r2SCAN meta-GGA predicts that a Σ27(115) grain boundary in Cu with S at interstitial site 1 has an energy of segregation per defect of -0.475 eV, an excess volume V<sub>ex</sub> of 1.15 angstrom and a specific grain boundary resistance of 0.6584 fΩ m².
a tunnelling model on r2SCAN (VASP, relaxed) gives substitutional P on Si site 1 (3 Ge and 1 Si neighbors) in layer 2 of the a-Ti<sub>0.50</sub>(Si,Ge)0.50/Si<sub>0.5</sub>Ge<sub>0.5</sub> interface (sample 4) a log₁₀[ρ<sub>c</sub>/(Ω cm²)] of -9.24.
HSE06 (CP2K, on relaxed structures) predicts that Si migration along O-Si⁴⁺-O at the Si(001)/SiO<sub>2</sub> interface (model A, around site 31, Si-O-Si angles 161° and 148°) has a formation energy E<sub>f</sub> relative to the atom in bulk crystalline Si of 4.59 eV and an energy difference for the hop (final minus initial) of -0.951 eV.
PET-MAD (a learned potential) gives an oxygen adlayer on a W(110) slab strained by +6% an O chemisorption energy at 1/4 ML of -5.01 eV, an incremental adsorption energy of O from 1/4 to 1/2 ML coverage of -5.02 eV, a differential O adsorption energy from 1/2 to 1 ML of -4.48 eV and a wavenumber of the perpendicular mode of adsorbed O at 1/4 ML of 452 cm-1.
PET-MAD (a learned potential, unrelaxed) predicts that S substituting for Si in atomic layer 1 of the interface between amorphous Ti<sub>0.50</sub>Si<sub>0.50</sub> and Si (site 1, coordinated by 3 Ti and 3 Si, sample 26) has an E<sub>seg</sub> relative to the bulk of -0.899 eV.
LDA (SIESTA, unrelaxed, minimal basis) predicts that the Σ7(123) grain boundary of W with one O atom added in cavity no. 1 has a specific grain boundary resistance of 0.5255 fΩ m².
r2SCAN (our DFT code, on VASP's structure) gives B for Ge in the film (site 3, with 5 Ti and 2 Ge as neighbours) at a contact of amorphous Ti0.50(Si,Ge)0.50 on Si0.5Ge0.5, sample 3 an E<sub>seg</sub> relative to the bulk of 0.128 eV and an electron SBH shift of -0.0279 eV.
PET-MAD (a learned potential) predicts that the As jump along Si(0)-Si(+1)-O (entry 50, Si-Si distance 2.40 Å, Si-O-Si angle 142°) in model A of the Si(111)-SiO<sub>2</sub> interface has a formation energy E<sub>f</sub> relative to the atom in bulk crystalline Si of 2.29 eV and an energy difference for the hop (final minus initial) of -1.38 eV.
r2SCAN (VASP, relaxed, spin orbit: False) predicts that In in a void of the film (site 2, with 2 Ti and 6 Si as neighbours) at a contact of amorphous Ti0.50Si0.50 on Si, sample 21 has an E<sub>seg</sub> relative to the bulk of -0.748 eV, an electron SBH shift of -0.0386 eV and a V<sub>doped</sub> − V<sub>undoped</sub> of 16.0 Å³.
HSE06 with spin–orbit coupling predicts that As substituting for Si in atomic layer 2 of the interface between amorphous Ti<sub>0.50</sub>Si<sub>0.50</sub> and Si (site 1, coordinated by 1 Ti and 4 Si, sample 11) has an E<sub>seg</sub> relative to the bulk of -0.553 eV and an electron SBH shift of -0.147 eV.
PET-MAD (a learned potential, repeats: 2x2x1) predicts that Pd migration along S–Si⁴⁺–S (each S substituting for O) in amorphous SiO<sub>2</sub> (model A, around site 30, Si–O–Si angles 127° and 132°) has an energy difference for the hop (final minus initial) of 0.0444 eV and a migration barrier of 0.193 eV.
HSE06 (CP2K, on a learned potential's structure) predicts that N hopping along Si³⁺-CH2(for O)-Si³⁺ at a rough Si(001)/SiO2 interface (across 21: Si-O-Si 146°) at +5.0% strain has a formation energy E<sub>f</sub> relative to the atom in bulk crystalline Si of 0.0341 eV and a migration barrier of 1.12 eV.
MP2 (Psi4) gives the insertion of Ga(OH) into the H<sub>3</sub>Si–SnH<sub>3</sub> bond an insertion barrier relative to separated reactants of 127.54 kJ mol⁻¹, an E(products) − E(reactants) of -36.42 kJ mol⁻¹ and a S–T gap of the attacking species of 347.91 kJ mol⁻¹.
r2SCAN (our DFT code, on a learned potential's structure) gives the Ru (10-11) GB in a 2× supercell with S at both interstitial site 2 and the large-volume substitutional site a specific grain boundary resistance of 0.8374 fΩ m².
r2SCAN (VASP, free layers: 2, k points: 12, layers: 4) gives O/Ru/Pd/Ru(0001) at +5% strain an O chemisorption energy at 1/4 ML of -3.84 eV and a wavenumber of the perpendicular mode of adsorbed O at 1/4 ML of 418 cm-1.
PET-MAD (a learned potential, unrelaxed) gives Sb substituting for Si in atomic layer 2 of the interface between amorphous Ti<sub>0.50</sub>Si<sub>0.50</sub> and Si (site 4, coordinated by 2 Ti and 3 Si, sample 23) an E<sub>seg</sub> relative to the bulk of -1.28 eV.
r2SCAN meta-GGA gives S substituting for Ge in atomic layer 2 (site 3, coordinated by 1 Ti, 3 Ge and 1 Si) in wide sample 5 of the interface between Si<sub>0.5</sub>Ge<sub>0.5</sub> and amorphous Ti<sub>0.50</sub>(Si,Ge)0.50 a V<sub>doped</sub> − V<sub>undoped</sub> of -4.07 Å³, a residual energy after dopant removal of 0.00035 eV and an absolute residual ΔV after dopant removal of 0.048 Å³.
r2SCAN (our DFT code, on a learned potential's structure) predicts that a Σ3(111) grain boundary in Rh with P at interstitial site 1 has a specific grain boundary resistance of 0.9724 fΩ m².
HSE06 with spin–orbit coupling (our DFT code) predicts that Sb substituting for Ge in the amorphous Ti<sub>0.50</sub>(Si,Ge)0.50 contact film on Si<sub>0.5</sub>Ge<sub>0.5</sub> (site 17 with 5 Ti, 1 Ge and 3 Si neighbors, wide sample 3) has an E<sub>seg</sub> relative to the bulk of -0.297 eV and an electron SBH shift of 0.0155 eV.
r2SCAN (VASP, four layers) predicts that O on Ru(0001) has an O chemisorption energy at 1/4 ML of -3.03 eV, an incremental adsorption energy of O from 1/4 to 1/2 ML coverage of -2.40 eV, a differential O adsorption energy from 1/2 to 1 ML of -1.82 eV and a work function change at 1/4 ML of 0.20 eV.
r2SCAN meta-GGA gives the S-doped Mo Σ13(510) GB (S_Mo at the tight site) an energy of segregation per defect of -2.12 eV, an excess volume V<sub>ex</sub> of 0.725 angstrom and a specific grain boundary resistance of 1.088 fΩ m².
r2SCAN meta-GGA gives a Σ27(115) grain boundary in Ir with P in hole 1 and H in hole 3 an energy of segregation per defect of -1.93 eV, a grain boundary energy per unit area of 0.0587 J/m2, an excess volume V<sub>ex</sub> of 0.711 angstrom and a specific grain boundary resistance of 0.5913 fΩ m².
PET-MAD (a learned potential) predicts that a Σ13(510) grain boundary in molybdenum with one oxygen atom occupying interstice 1 and another replacing the host atom at the expanded site has an energy of segregation per defect of -2.14 eV and an excess volume V<sub>ex</sub> of 1.31 angstrom.
PET-MAD (a learned potential) predicts that interfacial sodium migration via the Si⁰-Si²⁺-O route in Si(001)/SiO<sub>2</sub> (structural model A, entry 10, d_Si-Si = 2.37 Å, θ_Si-O-Si = 138°) has a formation energy E<sub>f</sub> relative to the atom in bulk crystalline Si of -1.18 eV and a migration barrier of 0.333 eV.